At the r2SCAN level, MgP2 (#64) shows an RMS atomic displacement (Mg, a axis, 298 K) of 0.114 Å, a √⟨u_b²⟩ of Mg at 298 K of 0.100 Å, a u_rms,∥c(Mg, 298 K) of 0.106 Å, an RMS atomic displacement (P, a axis, 298 K) of 0.082 Å, a √⟨u_b²⟩ of P at 298 K of 0.098 Å and a u_rms,∥c(P, 298 K) of 0.088 Å.
At the r2SCAN + SOC level, conduction-band electrons in C3H12NNaO8P2 (#2) shows a S (900 K, doping 1e+18 cm⁻³) of -658 μV/K, a S (900 K, doping 1e+19 cm⁻³) of -460 μV/K, a S (900 K, doping 1e+20 cm⁻³) of -262 μV/K and a S (900 K, doping 1e+21 cm⁻³) of -72 μV/K.
At the r2SCAN level, BaO4Sn3 (#190) (T = 600 K) shows a lattice thermal conductivity of 1.8 W/(m K), an isotopically pure κph of 1.8 W/(m K), a lattice contribution to the thermal conductivity with 100 nm grains of 1.4 W/(m K), a phononic thermal diffusivity of 0.89 mm²/s, a constant-volume volumetric heat capacity ρc_v of 2.03 MJ/(m³ K) and a Cv-weighted anharmonic phonon linewidth as % of frequency of 6.0.
According to r2SCAN and r2SCAN+rVV10, CuDy2RbSe4 (#63) has an electronic dielectric constant of 6.55, an ε_ion of 7.69, an optical refractive index of 2.56, a birefringence magnitude of 0.211, a R (below Eg) of 0.192 and an electronic polarizability of 31.9 Å³ per formula unit.
According to r2SCAN+rVV10 and r2SCAN, Ag2GeHgS2Se2 (#5) has a second-order elastic constant C11 of 49.1 GPa, a second-order elastic constant C12 of 31.3 GPa, a second-order elastic constant C13 of 30.2 GPa, a second-order elastic constant C22 of 51.7 GPa, a second-order elastic constant C23 of 39.7 GPa and a second-order elastic constant C33 of 70.6 GPa.
According to r2SCAN+rVV10, Cl3HHf (#46) has a ΔEf of -1.6 eV/atom.
At the HSE06 + SOC level, hole transport in cubic O7P2Zr (#205) (remark: The holes are so heavy that they may hop rather than move in bands, which the calculation assumes) shows a S (300 K, doping 1e+18 cm⁻³) of 778 μV/K, a S (300 K, doping 1e+19 cm⁻³) of 580 μV/K, a S (300 K, doping 1e+20 cm⁻³) of 381 μV/K and a S (300 K, doping 1e+21 cm⁻³) of 179 μV/K.
According to r2SCAN, Al4O7Sr (#31) has a strongest IR peak position of 873 cm^-1, an intensity of the strongest infrared line of 1174 km/mol, a total infrared intensity of 7249 km/mol and a highest LO frequency of the IR-active modes of 978 cm^-1.
According to r2SCAN, BiCu(PO4)2 (P21/m) has a hull distance of 109 meV atom⁻¹, a cohesive energy of the solid of 4.74 eV/atom, a density ρ of 4.96 g/cc and an energy of formation including the spin-orbit interaction of -1.722 eV/atom.
According to r2SCAN, AgCa2Pd2 (#71) has a square root of the per-axis mean-square displacement (MSD) of Ca at 298 K of 0.110 Å, a square root of the per-axis mean-square displacement (MSD) of Pd at 298 K of 0.108 Å and a square root of the per-axis mean-square displacement (MSD) of Ag at 298 K of 0.123 Å.
At the r2SCAN+rVV10 level, ordered Sr0.75Ca0.25Se (#65) shows a square root of the per-axis mean-square displacement (MSD) of Sr at 298 K of 0.094 Å, a square root of the per-axis mean-square displacement (MSD) of Ca at 298 K of 0.102 Å and a square root of the per-axis mean-square displacement (MSD) of Se at 298 K of 0.094 Å.
According to r2SCAN, Y3AuO6 (P-1) has a Fröhlich α (electrons) of 3.77, a polaron binding energy for electrons of 233 meV, an electron-polaron mass m_pol of 6.4 mₑ and an average LO phonon energy of 59 meV.
According to r2SCAN + SOC, marcasite-type As2Os (remark: The undoped crystal's own electrons and holes change the coefficient by 10 μV/K or more up to 10¹⁸ per cm³ at 600 K and up to 10¹⁹ at 900 K, and the second set's often at heavier doping and lower temperature too. Those values, of which some even have their sign reversed, hang on the gap, and on giving electrons and holes the same relaxation time. r2SCAN usually makes a gap too narrow. HSE06 gives these bands a gap of 1.20 eV) has a Seebeck coefficient at zero doping and 600 K with 1/τ(E) ∝ DOS(E) of -330 μV/K and a Seebeck coefficient at zero doping and 900 K with 1/τ(E) ∝ DOS(E) of -272 μV/K.
At the r2SCAN level, K4N6O12Ru (#148) shows a u_rms,∥c(O, 298 K) of 0.163 Å and a root-mean-square displacement of oxygen perpendicular to the c axis at 298 K of 0.156 Å.
At the r2SCAN level, Al2O7Rb2Sb2 (#164) (T = 300 K) shows a median MFP of heat-carrying phonons of 19 nm, a median heat-carrier speed of 2.4 km/s and a thermal-conductivity-weighted median phonon lifetime of 8.6 ps.
At the r2SCAN level, NASICON-type AgO12P3Zr2 shows a maximum phonon wavenumber of 1240 cm^-1, a highest zone-centre LO frequency of 1240 cm^-1, an arithmetic mean of the phonon frequencies of 467 cm^-1, a Debye temperature from the mean phonon frequency of 896 K, a largest phonon DOS gap of 339 cm^-1 and an energy of zero-point lattice vibrations of 86.9 meV atom⁻¹.
At the r2SCAN level, hexagonal BiO4P (#152) shows a square of the largest thickness-shear coupling factor k of 23.7 %, a largest effective e31 of a substrate-clamped film of 1.93 C m⁻² and a max. energy harvesting FoM of 17.9 GPa.
At the r2SCAN+U level, InMn2O6Sc (#146) shows a square root of the per-axis mean-square displacement (MSD) of Mn at 0 K of 0.038 Å, a square root of the per-axis mean-square displacement (MSD) of Sc at 0 K of 0.040 Å, a square root of the per-axis mean-square displacement (MSD) of In at 0 K of 0.033 Å and a square root of the per-axis mean-square displacement (MSD) of O at 0 K of 0.054 Å.
At the HSE06 + SOC level, conduction-band electrons in β-O7P2Zn2 shows a S (600 K, doping 1e+18 cm⁻³) of -475 μV/K, a S (600 K, doping 1e+19 cm⁻³) of -280 μV/K and a S (600 K, doping 1e+20 cm⁻³) of -111 μV/K.
At the r2SCAN level, CuGaSTe (#9) (T = 300 K) shows a frequency below which phonons contribute 50% of κL in 100 nm grains of 48 cm^-1 and a frequency below which phonons contribute 90% of κL in 100 nm grains of 106 cm^-1.
According to r2SCAN+rVV10 and r2SCAN, P6Sn2Sr5 (#55) has a strongest IR peak position of 209 cm^-1, an intensity of the strongest infrared line of 952 km/mol, a total infrared intensity of 5815 km/mol and a highest LO frequency of the IR-active modes of 336 cm^-1.
According to r2SCAN+U and HSE06, CrGaNiO4 (#91) has a maximum longitudinal piezoelectric modulus e of 0.00 C m⁻², a largest longitudinal piezoelectric charge coefficient of 0.0 pC/N, a highest shear-mode piezoelectric charge coefficient of 0.1 pC/N, a hydrostatic piezoelectric strain coefficient (magnitude) of 0.0 pC/N, a longitudinal piezoelectric g constant maximised over direction of 0.0 mV m/N and a largest electromechanical coupling k_t² of 0.0 %.
At the r2SCAN level, RbLiCrO4 (P31c) (remark: signs depend on the cell's orientation) shows an electronic contribution to the Pockels coefficient r33 of -1.48 pm/V, an electronic contribution to the Pockels coefficient r51 of 0.52 pm/V, an electronic contribution to the Pockels coefficient r11 of -0.61 pm/V and an electronic contribution to the Pockels coefficient r13 of 0.53 pm/V.
At the r2SCAN+U level, α-CrO4Sr2 (#139) (remark: without LO-TO splitting) shows a top zone-centre optical mode of 555 cm^-1.